{"compound": "the gas-phase ion-pair formation e⁻ + Ga(SiMe3)Cl2 → Ga(SiMe3)Cl⁺ (rearranged) + Cl⁻ + e⁻", "method": "CCSD(T)//ωB97X-D3(BJ)", "remark": "not checked against measurements", "thermochemical threshold energy at 0 K [eV]": 6.23}
{"compound": "SiO2 on the polar planes of SiC (4H polytype)", "system": "C atom (bonded to 4 Si at 1.85 to 2.14 Å; 3.0 Å from the defect's centre; 3.9 Å into the 4H-SiC from the interface at the Si face (0001) of 4H-SiC) at a C vacancy (charge -2; 6.4 Å into the 4H-SiC from the interface at the Si face (0001) of 4H-SiC) in a stack", "method": "PBEsol ΔSCF on HSE06 geometries", "remark": "atoms' shifts narrowly missed their lab check; one small model of the interface", "core-level C 1s binding-energy shift (relative to the same atom without the defect) [eV]": -1.25, "initial-state part of the C 1s shift (relative to the same atom without the defect) [eV]": -1.04, "final-state (screening) part of the C 1s shift (relative to the same atom without the defect) [eV]": -0.21}
{"compound": "amorphous InZnO_x (In/Zn = 1/3)", "system": "Zn atom (bonded to 4 O at 1.91 to 2.03 Å), defect-free quenched configuration #7", "method": "HSE06 on r²SCAN geometries", "remark": "such values missed their lab check; a learned potential made the glass", "quadrupole coupling C_Q of ⁶⁷Zn [MHz]": -16.7}
{"compound": "amorphous InZnO_x (In/Zn = 5/1)", "system": "O atom (bonded to 3 In and 1 Zn; 2.52 Å from the defect) at an O vacancy (charge 0; the missing O was bonded to 3 In; nearest metals In at 1.8 Å, In at 1.9 Å, In at 2.2 Å, Zn at 3.4 Å and Zn at 3.5 Å)", "method": "HSE06 on r²SCAN geometries", "remark": "such values missed their lab check; a learned potential made the glass; it may ionize in a larger cell; includes a lasting rearrangement of the glass", "quadrupole coupling C_Q of ¹⁷O [MHz]": -2.42}
{"compound": "β-Si3N4(0001) with 6.0 NH2 and 6.0 NH per nm²", "system": "band of the N-H stretch of weakly hydrogen-bonded NH bonded to two Si (one mode per cell) at the reacting site after the step N-H* + Hf(OMe)4 → N-Hf(OMe)3* + MeOH, 1.5 nm² cell", "method": "rev-vdW-DF2", "remark": "such values missed their lab check in r2SCAN+rVV10; the product may have lower forms", "harmonic wavenumber [cm-1]": 3369}
{"compound": "a single Cl adatom on monolayer MoTe2", "method": "rev-vdW-DF2", "remark": "the same calculation in r2SCAN+rVV10 missed its lab check on barriers", "hopping diffusion barrier in the easiest direction [eV]": 0.025}
{"compound": "reaction Si3H8* → SiH3SiH2* + SiH3* on Ni-terminated δ-Ni2Si(100) (axes b < a < c) precovered with 5.7 CO per nm²", "system": "lateral cell area: 1.05 nm²", "method": "RPBE//rev-vdW-DF2", "remark": "the layer rearranges into a higher form than its reference, and a lower one may exist; it may split as it lands; the barrier may be too high, as the path starts above the reactants' lowest state", "activation barrier from the adsorbed reactant [eV]": 1.38}
{"compound": "otherwise clean Ge(001)-2×1", "system": "reaction SnH2* → Sn* + H2(g) (elimination from an adsorbed fragment; the group's H leaves with one of its own H atoms) bridging the two atoms of one dimer (Ge and Ge), 2.56 nm² cell", "method": "HSE06-D3(BJ)//r²SCAN+rVV10", "remark": "not checked against measurements; the surface rearranged as it relaxed", "reaction energy (to the separated products) [eV]": 0.16, "reaction energy (to the adsorbed products, before desorption) [eV]": 0.06, "desorption energy of the gaseous product [eV]": 0.10}
{"compound": "P_Si at the coincidence interface of Pnma NiSi(010) and WC-type TaN(0001) terminated by Ta", "system": "1.42 nm² of interface per solute atom, surface cell ratio 5:19, relative rotation 7.4°, residual TaN strain 3.5% / -3%", "method": "r²SCAN", "remark": "not checked against measurements; an idealized interface, with no sites tried inside the TaN; the host has moments that may be an artifact; the conductor would break within itself first", "free-surface segregation energy from a substitutional site in bulk NiSi (negative if bound) (solute on the TaN fracture surface) [eV]": -1.08}
{"compound": "gaseous W(CO)4(PMe3)⁺", "system": "cation of: tetracarbonyl(trimethylphosphine)tungsten", "method": "ωB97M-V//ωB97X-D3(BJ)", "ground-state spin multiplicity": 2}
{"compound": "Ge dangling bond with two Ge and one Si back-bond near the SiO2/Si0.25Ge0.75(001) interface, the Si0.25Ge0.75 relaxed", "system": "0.5 Å into the Si0.25Ge0.75 from interface 2, total charge 0, reaction: Ge• + HF → Ge-F + H", "method": "HSE", "remark": "one path at one site in one model; a route with other bond changes is lower; not checked against measurements", "forward barrier [eV]": 2.03, "reverse barrier [eV]": 0.52}
{"compound": "gaseous LaCl2(NiPr2)", "system": "name: dichloro(diisopropylamido)lanthanum", "method": "ωB97X-D3(BJ)", "Hirshfeld charge on the La atom [e]": 0.78, "Hirshfeld charge on each Cl atom [e]": -0.37, "Hirshfeld charge on the diisopropylamido ligand [e]": -0.04}